{"compound": "Rh-Pt compound Rh₃Pt", "space_group": "I4/mmm, No. 139", "method": "HSE06", "density of states within about 0.4 eV of the Fermi level [states/eV per atom]": 1.049}
{"compound": "ordered ZrSi₀.₅Ge₁.₅", "space_group": "Amm2, No. 38", "method": "r2SCAN", "density of states within about 0.4 eV of the Fermi level [states/eV per atom]": 0.709}
{"compound": "Ti₂ZnN (titanium zinc nitride)", "space_group": "Cmcm, No. 63", "method": "SG4", "density of states within about 0.4 eV of the Fermi level [states/eV per atom]": 0.549}
{"compound": "Mo-Ni-Cu compound MoNi₃Cu₄", "space_group": "P4̄m2, No. 115", "method": "MS1", "density of states within about 0.4 eV of the Fermi level [states/eV per atom]": 0.838, "spin polarisation near the Fermi level [%]": 11.42, "largest spin moment on one atom [μB]": 0.586}